DFT results

Task: estimate the B2GP-PLYP-D3(BJ)//ωB97X-D3(BJ) result for the gas-phase dissociative ionization e⁻ + Al(vinyl)Cl2 → AlCl2 + C2H3⁺ + 2 e⁻ (remark: not checked against measurements).
Answer: thermochemical threshold energy at 0 K 12.49 eV

Task: estimate the r2SCAN-D4//ωB97X-D3(BJ) result for the gas-phase dissociative ionization e⁻ + Me-amd → CH3NCNCH3 + CH3⁺ + 2 e⁻ (parent molecule: the neutral radical of the N,N'-dimethylacetamidinato ligand) (remark: not checked against measurements).
Answer: thermochemical threshold energy at 0 K 11.21 eV